DFT results

[r²SCAN+U] Co2Si(P2O7)2 in C2/c: √⟨u_a²⟩ of Co at 298 K = 0.080 angstrom, Co rms displacement from equilibrium along b, ⟨u_b²⟩^(1/2), at 298 K = 0.080 angstrom, Co c-axis RMS displacement at 298 K = 0.092 angstrom, √⟨u_a²⟩ of Si at 298 K = 0.062 angstrom, Si rms displacement from equilibrium along b, ⟨u_b²⟩^(1/2), at 298 K = 0.074 angstrom, Si c-axis RMS displacement at 298 K = 0.065 angstrom